- ordered Mg0.5Hg0.5PbP2 (I-4): PET-MAD-S 1.6 (machine-learned potential) bulk modulus 56 GPa
- Mo6AlGe (Pm-3): rSCAN (remark: doubtful: it includes the strain energy of another functional's geometry) formation energy -0.2 eV per atom